{"formula": "orthorhombic tin(IV) oxide", "sg": "Pbcn, No. 60", "xc": "DFT-r2SCAN", "rms displacement at 298 K (Sn, a) [Å]": 0.057, "rms displacement at 298 K (Sn, b) [Å]": 0.054, "rms displacement at 298 K (Sn, c) [Å]": 0.051, "rms displacement at 298 K (O, a) [Å]": 0.077, "rms displacement at 298 K (O, b) [Å]": 0.073, "rms displacement at 298 K (O, c) [Å]": 0.067}
{"formula": "trigonal TiCaTeO6", "sg": "P312, No. 149", "xc": "DFT-r2SCAN", "rms displacement at 298 K (O, c) [Å]": 0.088, "rms displacement at 298 K (O, perpendicular to c) [Å]": 0.084}
{"formula": "NaMnCl3", "sg": "R-3", "xc": "r²SCAN+U", "rms displacement at 298 K (Na, c) [Å]": 0.156, "rms displacement at 298 K (Na, perpendicular to c) [Å]": 0.154, "rms displacement at 298 K (Mn, c) [Å]": 0.134, "rms displacement at 298 K (Mn, perpendicular to c) [Å]": 0.123, "rms displacement at 298 K (Cl, c) [Å]": 0.144, "rms displacement at 298 K (Cl, perpendicular to c) [Å]": 0.138}
{"formula": "ZnGa2SiAs4", "sg": "I-42m", "xc": "DFT-r2SCAN", "rms displacement at 298 K (As, c) [Å]": 0.084, "rms displacement at 298 K (As, perpendicular to c) [Å]": 0.083}
{"formula": "CsRbTeSe", "sg": "P3m1", "xc": "r²SCAN+rVV10", "rms displacement at 298 K (Se, c) [Å]": 0.163, "rms displacement at 298 K (Se, perpendicular to c) [Å]": 0.179}
{"formula": "hexagonal Sn3Zr5Si", "sg": "P6_3/mcm, No. 193", "xc": "DFT-r2SCAN", "rms displacement at 298 K (Zr, c) [Å]": 0.071, "rms displacement at 298 K (Zr, perpendicular to c) [Å]": 0.071, "rms displacement at 298 K (Sn, c) [Å]": 0.080, "rms displacement at 298 K (Sn, perpendicular to c) [Å]": 0.068, "rms displacement at 298 K (Si, c) [Å]": 0.095, "rms displacement at 298 K (Si, perpendicular to c) [Å]": 0.071}
{"formula": "monoclinic VTa2O6", "sg": "C2/m, No. 12", "xc": "r²SCAN+U", "rms displacement at 298 K (Ta, a) [Å]": 0.060, "rms displacement at 298 K (Ta, b) [Å]": 0.053, "rms displacement at 298 K (Ta, c) [Å]": 0.063, "rms displacement at 298 K (V, a) [Å]": 0.077, "rms displacement at 298 K (V, b) [Å]": 0.091, "rms displacement at 298 K (V, c) [Å]": 0.064}
{"formula": "orthorhombic lithium cobalt arsenate", "sg": "Pnma, No. 62", "xc": "r²SCAN+U", "rms displacement at 298 K (Li, a) [Å]": 0.177, "rms displacement at 298 K (Li, b) [Å]": 0.130, "rms displacement at 298 K (Li, c) [Å]": 0.116, "rms displacement at 298 K (Co, a) [Å]": 0.076, "rms displacement at 298 K (Co, b) [Å]": 0.076, "rms displacement at 298 K (Co, c) [Å]": 0.078}
{"formula": "Lu2SiO5", "sg": "P21/c", "xc": "DFT-r2SCAN", "rms displacement at 298 K (Lu, a) [Å]": 0.067, "rms displacement at 298 K (Lu, b) [Å]": 0.061, "rms displacement at 298 K (Lu, c) [Å]": 0.068, "rms displacement at 298 K (Si, a) [Å]": 0.062, "rms displacement at 298 K (Si, b) [Å]": 0.055, "rms displacement at 298 K (Si, c) [Å]": 0.064}
{"formula": "Ba2SrF6", "sg": "Immm", "xc": "DFT-r2SCAN", "rms displacement at 298 K (F, a) [Å]": 0.111, "rms displacement at 298 K (F, b) [Å]": 0.110, "rms displacement at 298 K (F, c) [Å]": 0.110}
{"formula": "tetragonal BeCu2GeTe4", "sg": "I-4, No. 82", "xc": "r²SCAN+rVV10", "rms displacement at 298 K (Te, c) [Å]": 0.096, "rms displacement at 298 K (Te, perpendicular to c) [Å]": 0.096}
{"formula": "tantalite-(Mn) (manganese(II) tantalate)", "xc": "r²SCAN+U", "rms displacement at 298 K (O, a) [Å]": 0.079, "rms displacement at 298 K (O, b) [Å]": 0.079, "rms displacement at 298 K (O, c) [Å]": 0.075}
{"formula": "monoclinic V2GdK3O8", "sg": "P2_1/m, No. 11", "xc": "DFT-r2SCAN", "rms displacement at 298 K (K, a) [Å]": 0.114, "rms displacement at 298 K (K, b) [Å]": 0.158, "rms displacement at 298 K (K, c) [Å]": 0.132, "rms displacement at 298 K (Gd, a) [Å]": 0.095, "rms displacement at 298 K (Gd, b) [Å]": 0.089, "rms displacement at 298 K (Gd, c) [Å]": 0.083}
{"formula": "Y2Ag2SeS3", "sg": "Cm", "xc": "DFT-r2SCAN", "rms displacement at 298 K (Ag, a) [Å]": 0.127, "rms displacement at 298 K (Ag, b) [Å]": 0.126, "rms displacement at 298 K (Ag, c) [Å]": 0.190, "rms displacement at 298 K (Y, a) [Å]": 0.094, "rms displacement at 298 K (Y, b) [Å]": 0.096, "rms displacement at 298 K (Y, c) [Å]": 0.091}
{"formula": "fairfieldite (Ca2Mn(PO4)2·2H2O)", "xc": "r²SCAN+U", "rms displacement at 298 K (Ca, a) [Å]": 0.085, "rms displacement at 298 K (Ca, b) [Å]": 0.081, "rms displacement at 298 K (Ca, c) [Å]": 0.091, "rms displacement at 298 K (Mn, a) [Å]": 0.088, "rms displacement at 298 K (Mn, b) [Å]": 0.088, "rms displacement at 298 K (Mn, c) [Å]": 0.102}
{"formula": "KAgO", "sg": "I4/mmm", "xc": "DFT-r2SCAN", "rms displacement at 298 K (K, c) [Å]": 0.126, "rms displacement at 298 K (K, perpendicular to c) [Å]": 0.134, "rms displacement at 298 K (Ag, c) [Å]": 0.137, "rms displacement at 298 K (Ag, perpendicular to c) [Å]": 0.119, "rms displacement at 298 K (O, c) [Å]": 0.140, "rms displacement at 298 K (O, perpendicular to c) [Å]": 0.117}